Crystal	Symmetry	Method	Volume [A^3/atom]
Ba₆SrO₁₂	#8	r²SCAN	17.3